Calculations on gaseous Pt(MeCp) (name: (methylcyclopentadienyl)platinum) with ωB97X-D3(BJ) yield a Hirshfeld charge on Pt of 0.06 e, a Hirshfeld (stockholder) charge of the MeCp moiety of -0.06 e, a Hirshfeld N_α − N_β for the Pt atom of 0.37 and a methylcyclopentadienyl Hirshfeld spin population of 0.63. Calculations on the reaction NbF2Cl2⁺(g) → NbFCl2(g) + F⁺(g) with ωB97M-V//ωB97X-D3(BJ) (remark: not checked against measurements) yield a 0 K dissociation energy of 14.81 eV. Calculations on WCl6 on an amorphous SiO2 film surface with [OH] = 4.1 nm⁻² (molecular adsorbate, areal density 0.69 nm⁻²) with HSE06-D3//r2SCAN+rVV10 (remark: the same calculation in r2SCAN+rVV10 missed its lab check; one small patch, and a learned potential made the glass; the surface is metastable, as it has a lower form) yield an E_ads (negative for stable adsorption) of -1.03 eV. Calculations on a random atom in amorphous Ga-Zn oxide (Ga:Zn = 1:5) (defect-free) with LAK ΔSCF on r2SCAN geometries (remark: not checked against measurements; a learned potential made the glass) yield a highest O 1s core-level shift among 16 sites, relative to the mean O 1s binding energy of the defect-free film of 0.68 eV, a 1σ spread of the O 1s core-level binding-energy shift over 16 sites of 0.31 eV, an O 1s core-level shift (CLS) from the mean O 1s binding energy of the defect-free film, averaged over the 8 sites with 1 Ga and 3 Zn nearest neighbours of 0.13 eV, a site-averaged O 1s CLS in 4-fold zinc coordination (4 sites, site BE minus mean O BE in the defect-free film) of 0.07 eV, a Zn 2p core-level shift (CLS) averaged over 4 sites and referenced to the mean Zn binding energy in the defect-free film of 0.29 eV and a minimum ΔE_B(Zn 2p) over 4 sites, referenced to the mean for Zn in the defect-free film of -0.13 eV. With ωB97M-V//PBE0-D3(BJ), we obtain for the gas-phase reaction SbH2F → SbH2 + F a DH_298 (bond dissociation enthalpy) of 422.2 kJ mol⁻¹, a Gibbs energy change on reaction at 298 K and 1 bar of 384 kJ mol⁻¹, a Gibbs energy change on reaction at 500 K and 1 bar of 359 kJ mol⁻¹ and a Gibbs energy change on reaction at 700 K and 1 bar of 332 kJ mol⁻¹. Calculations on tetragonal HfO2 (P42/nmc) with Ce on 6.25% of cation sites in a layer-by-layer filling of adjacent cation planes normal to the polar phase's c axis (no applied stress or strain, modeled with a Hf30Ce2O64 cell) with r2SCAN+rVV10 (remark: this method missed its lab check; functionals disagree widely) yield a mean static dielectric constant at fixed strain of 76.2, a lowest eigenvalue of the clamped static dielectric tensor of 18.2, a middle eigenvalue of the static dielectric tensor at fixed strain of 101.1 and a highest principal component of the static clamped-strain permittivity of 109.2. Calculations on antipolar o-HfO2 (Pbca) with Te substituted at 6.25% of the cation sites (0 GPa, Hf30Te2O64 quasirandom supercell, single configuration) with r2SCAN+rVV10 (remark: not checked against measurements) yield a smallest of the three pseudocubic lattice parameters of 5.011 Å, a middle pseudocubic lattice parameter of 5.069 Å and a max(a_pc, b_pc, c_pc) of 5.236 Å. Calculations on gaseous Ir(Me-amd)(C2H4)2 (name: (N,N'-dimethylacetamidinato)bis(ethylene)iridium) with binary-encounter-Bethe (BEB) theory on Hartree-Fock orbitals with an ωB97M-V threshold (remark: not checked against measurements; Hartree-Fock's electronic state may differ from DFT's) yield a total EI cross section (50 eV) of 29.8 Å², a total EI cross section (70 eV) of 31.5 Å², a total EI cross section (100 eV) of 30.7 Å², a total EI cross section (200 eV) of 24.5 Å², a total EI cross section (500 eV) of 14.4 Å² and a total EI cross section (1000 eV) of 8.77 Å². Calculations on inward diffusion of Cl at the Cu(111) surface (2.0 Cl atoms/nm², from its most stable site on the surface to that 2.15 to 4.3 Å deep) with rev-vdW-DF2 (remark: not checked against measurements; a whole plane shifted sideways, so it may depend on the slab's size; the saddle leads to a state with a displaced host atom) yield a rate prefactor ν at 300 °C of 1.1e+12 s⁻¹. With r2SCAN, we obtain for an O atom (bonded to 3 Ga; 3.62 Å from the defect) at interstitial H (charge -1; as H on metal; nearest metals Ga at 1.6 Å, Ga at 2.5 Å, Ga at 2.8 Å, Ga at 3.0 Å and Ga at 3.3 Å) in amorphous Ga-Zn oxide (Ga:Zn = 5:1) (remark: such values missed their lab check; a learned potential made the glass; usually not the lowest form at this charge) a ¹⁷O quadrupole coupling C_Q (eQV_zz/h) of 4.61 MHz and an electric field gradient asymmetry parameter of 0.76. With r2SCAN with a full core hole, we obtain for an O atom (neighbours Ga at 1.82 Å (which has 3 O), Ga at 1.89 Å (4 O), In at 2.22 Å (5 O); 2.98 Å from the defect) at an O vacancy (charge +2; the missing O was bonded to 1 Ga and 2 Zn; nearest metals Ga at 2.5 Å, Zn at 2.8 Å, Zn at 2.9 Å, In at 3.0 Å and Ga at 3.7 Å) in amorphous InGaZnO4 of low density (4.75 g/cm³) (1 eV broadening, energy scale calibrated to ZnO's measured peak) (remark: such values missed their lab check; a learned potential made the glass) a rising-edge energy at 0.25 Mb in the O K-edge absorption spectrum of 531.46 eV, an intensity-weighted mean energy of the O K-edge absorption (528–548 eV) of 538.49 eV, an O K-edge XANES peak energy (peak 1 of 4) of 533.2 eV, an O K-edge absorption peak energy (2nd of 4 peaks) of 536.7 eV, an O K-edge absorption peak energy (3rd of 4 peaks) of 539.6 eV and an oxygen K-edge absorption peak energy (4th of 4 peaks) of 544.1 eV. Calculations on missing O atom with 2 H atoms added, near the boundary of amorphous Al2O3 on amorphous InGaZn4O7 (in the amorphous Al2O3, 1.9 Å away from interface 1) with HISS (remark: one site in one model; not checked against measurements) yield a binding energy of 2 H relative to free atoms (positive = bound), in charge state 0 before and after of 5.99 eV.